DFT results

CsInSb4 (Pnma), temperature: 300 / Boltzmann equation in r2SCAN+rVV10 / directionally averaged lattice thermal conductivity κL at 300 K from the r2SCAN phonon BTE: 1.35 W/m-K / lattice thermal conductivity along the least conductive direction at 300 K (BTE, r2SCAN): 0.57 W/m-K / max-to-min anisotropy ratio of the phonon thermal conductivity at 300 K from r²SCAN BTE calculations: 4.89 / r2SCAN BTE mode-averaged phonon linewidth normalized by frequency at 300 K: 1.10 % / coherence fraction κC/(κP + κC) at 300 K from r2SCAN BTE calculations: 6.00 %
Cu₃Ge (P6₃/mmc) / r²SCAN / r2SCAN full-QHA average linear CTE at 300 K: 21.8 ppm/K / absolute ratio of negative- to positive-Grüneisen mode contributions to thermal expansion at 300 K, calculated with r²SCAN: 0.00 %
Au₃TaTe₄ (P4̄3m), temperature: 900, bands: hse06, carriers: electrons, doping: 19 / strained cells' levels (r2SCAN, without spin-orbit coupling) / conduction-band deformation potential: 0.9 eV
Na2BiSbSe4 (C2) / r²SCAN / B0: 24 GPa
TiSb₂S₅ (C2/m) / r2SCAN+D4 / B0: 22 GPa
Ti4AlSiN2 (Amm2) / r²SCAN / heat of formation: -1.21 eV per atom
(213̄1) Pb₄Bi₃ surface (P6₃/m) / r2SCAN+rVV10 / work function Φ: 3.92 eV
ordered Ba₀.₅Sr₀.₅ZrSe₀.₅S₂.₅ (Pmc2₁) / r2SCANh / ε∞: 7.70 / lowest optical phonon frequency ω_opt(Γ): 45 cm^-1 / max. Gamma-point phonon frequency (incl. LO/TO splitting): 411 cm^-1